crystal & system & method & remark & result \\
\hline
wurtzite GaN with Y on 8.33% of the cation sites & (0001) film at +2% biaxial strain, one quasi-random Ga44Y4N48 cell, single domain & PBEsol & not checked against measurements & piezoelectric modulus e33 1.41 C/m²; piezoelectric modulus e31 -0.32 C/m²; piezoelectric modulus e15 -0.19 C/m²; e31,f -0.79 C/m² \\
polar Pca2₁ phase of Hf0.5Zr0.5O2 with 12.5 cat.% Sc and compensating vacancies on 3.12% of O sites & (111) layer strained biaxially by +2%, random alloy modelled by a single Hf14Zr14Sc4O62 SQS, no domain walls, long axis as 1 and polarization direction as 3, fluorite taken as the nonpolar reference & r2SCAN & not checked against measurements; the polar phase is strongly distorted; functionals disagree widely & piezoelectric modulus e33 -1.24 C/m² \\
polar Pca2₁ phase of HfO2 with 6.25 cat.% Gd and compensating vacancies on 1.56% of O sites & (001) layer strained biaxially by +1%, random alloy modelled by a single Hf30Gd2O63 SQS, no domain walls, long axis as 1 and polarization direction as 3, fluorite taken as the nonpolar reference & r2SCAN+rVV10 & not checked against measurements & piezoelectric modulus e33 -1.69 C/m²; piezoelectric modulus e31 -1.96 C/m²; piezoelectric modulus e32 -1.54 C/m²; piezoelectric modulus e15 -0.36 C/m²; piezoelectric modulus e24 0.52 C/m² \\
wurtzite AlN doped with 8.33% La on the cation sites & (0001)-oriented film at +2% biaxial strain, single Al44La4N48 special quasirandom structure, monodomain & r2SCAN+rVV10 & not checked against measurements & piezoelectric modulus e33 1.92 C/m²; piezoelectric modulus e31 -0.48 C/m²; piezoelectric modulus e15 -0.30 C/m²; e31,f -1.17 C/m² \\